Simulation summary

Within DFT (r2SCAN), RbFeZrS3 (Cmcm, No. 63) is found to have a dNN(Fe–S) of 2.29 Å, a dNN(Zr–S) of 2.61 Å and a dNN(Rb–S) of 3.29 Å.
Within r²SCAN+U+rVV10, hohmannite (Fe2O(SO4)2·8H2O) is found to have a magnetization M of 0.00 μB per atom.
Li2Pt(OH)6 (P-3) was studied in r²SCAN+rVV10, where its E_f equals -1.27 eV/atom.
Within DFT (r2SCAN), Ni8PdPt6 (C2/m, No. 12) is found to have a plasma frequency ωp of 4.48 eV, an rms electron group velocity at EF of 3.39 ×10⁵ m/s, a resistivity–mean free path product (ρλ) of 11.0 ×10⁻¹⁶ Ω m², a smallest intraband plasma frequency of 4.20 eV, a maximum Drude plasma frequency of 4.85 eV and a resistivity–mean free path product along the best axis of 9.52 ×10⁻¹⁶ Ω m².
Hg3TeS2 (Cc, No. 9) was studied in r²SCAN+rVV10, where its 3p orbital population per S atom (occupied states) equals 5.0 and its normalized first moment of the occupied S 3p projected density of states about EF equals -3.03 eV.
Within r²SCAN+rVV10, Pd3Au3Te8 (R-3m, No. 166) is found to have a volume-normalised absorption cross-section of a small spherical particle in water over 400–700 nm of 24 μm²/μm³ and a volume-normalised absorption cross-section of a small spherical particle in water over 700–1350 nm of 5.9 μm²/μm³.
Sc4BBr2Cl3 (C2/m) was studied in DFT (r2SCAN), where its L* value equals 58, its CIE a* equals 4, its CIELAB b* (+ yellow, − blue) equals 18 and its CIE 1976 a,b chroma equals 19.
Within hybrid DFT (HSE06), NaZnMoF6 (P-31c) is found to have a calculated lowest direct bandgap of 4.23 eV.